N absorbed interstitially just under the Al-terminated NiAl(100) surface, the most weakly bound atom of an adsorbed layer of 10.6 N atoms/nm² (7 per cell), with the others left on the surface, most stable site 2.15 to 4.3 Å deep | rev-vdW-DF2 (remark: this method missed its lab check on pure metals) | energy relative to adsorbed N: 2.85 eV
ferromagnetic Ni(111) with subsurface interstitial N, the most weakly bound atom of an adsorbed layer of 4.2 N atoms/nm² (2 per cell), with the others left on the surface, most stable site up to 2.15 Å deep | r2SCAN+rVV10 on rescaled rev-vdW-DF2 geometries (remark: the same calculation in rev-vdW-DF2 missed its lab check on pure metals) | energy relative to adsorbed N: 0.68 eV